BiAuO3 [#2] by r²SCAN+D4 -> volume 15 Å³/atom